{"formula": "surface of amorphous Al2O3, initially clean, with HBr adsorbed at an areal density of 2.7 nm⁻²", "case": "surface unit cell of 1.11 nm²", "xc": "r2SCAN+rVV10", "remark": "a rebuilt layer, which a real surface needn't reach; from a provisional projection; one patch of a glass that a learned potential made", "baseline mean ICOHP per surviving O–Al back bond, prior to modification, surface O that goes on to bond 1 added H [eV]": -7.50, "mean ICOHP of the intact O–Al back bonds after modification, for surface O bonded to 1 added H [eV]": -5.45}